compound & space group & method & result \\
\hline
Sr2CaAu4Ga3 & P-4m2 & r²SCAN & C11 88.6 GPa; C12 40.4 GPa; C13 52.0 GPa; C33 86.6 GPa; C66 22.5 GPa \\
Ca2N4TaZr & P2/m, monoclinic & r²SCAN & C46 10.9 GPa \\
GeLa2Zn3 & Pmm2, orthorhombic & r²SCAN & C11 77.5 GPa; C12 59.5 GPa; C13 42.4 GPa; C22 112 GPa; C23 42.4 GPa; C33 130 GPa \\
LiO8W2Yb & P2/c, monoclinic & r²SCAN & C11 208 GPa; C12 66.0 GPa; C13 80.4 GPa; C22 124 GPa; C23 65.8 GPa; C33 189 GPa \\
CdPd2Pr2 & P4/mbm, tetragonal & r²SCAN & C11 100 GPa; C12 62.6 GPa; C13 65.6 GPa; C33 109 GPa; C44 35.1 GPa; C66 33.9 GPa \\
ZnCoSnO4 & Imma & r2SCAN+U & C11 231 GPa; C12 94.0 GPa; C13 128 GPa; C22 315 GPa; C23 133 GPa; C33 224 GPa \\
CuAuF6 & P21/c & r²SCAN & C44 11.7 GPa; C55 13.5 GPa; C66 57.8 GPa; C15 -3.5 GPa; C25 -3.7 GPa; C35 9.3 GPa \\
Ba3VO6 & Cmc21 & r²SCAN & C11 79.7 GPa; C12 30.3 GPa; C13 45.9 GPa; C22 62.8 GPa; C23 44.3 GPa; C33 84.9 GPa \\
Cl3CuK2 & Pnma, orthorhombic & r2SCAN+rVV10 & C44 12.9 GPa; C55 15.5 GPa; C66 11.3 GPa \\
YTiS3 & Pnma & r²SCAN & C44 24.5 GPa; C55 51.0 GPa; C66 56.6 GPa \\
Lu2S3 & R-3c, rhombohedral & r²SCAN & C11 126 GPa; C12 65.7 GPa; C13 58.6 GPa; C33 120 GPa; C44 41.4 GPa; C14 -3.5 GPa \\
NTiZr & Pmmn, orthorhombic & r²SCAN & C44 76.0 GPa; C55 81.6 GPa; C66 111 GPa \\